First-principles data

| crystal | space group | case | method | remark | result |
|---|---|---|---|---|---|
| TaCu2Zn3 | P4/mmm | - | vdW-DF2 | - | elastic constant C33 92.52 GPa; elastic constant C44 63.96 GPa; Poisson's ratio (Hill average) 0.347; longitudinal speed of sound in a polycrystal 3.906 km/s; transverse speed of sound in a polycrystal 1.889 km/s; elastic Debye temperature 254.4 K |
| BaMgOPo | P6₃mc | - | HISS+SOC | - | volume 28.3 Å³/atom |
| As₃Ga₃In₂Sb₂ | R3m | - | N12 | - | volume 27.2 Å³/atom |
| La₃NOS₂ | C2/m | [100]–[010] shear strain: +1.5% | r2SCAN | - | static dielectric constant 17.8 |
| AlAsGa₅Sb₅ | P3m1 | - | LDA | - | formation energy -0.15 eV/atom |
| Al₂Co₃ | R3̄m | - | optB88-vdW | - | calculated band gap 0.00 eV |
| Cu₆IrRh | P4/mmm | - | WC | - | calculated band gap 0.00 eV |
| AlAs₅BGa₃ | Imm2 | - | PET-MAD-S 1.6 (machine-learned potential) | without LO-TO splitting | highest zone-center phonon 573 cm-1 |